Calculated properties

Cl4SSm2(1 1 0) slab in C2/c, No. 15, Cl termination above SmCl2, from the bulk band edges / HSE06 (remark: 4f levels left out) / CBM depth below vacuum: 2.5 eV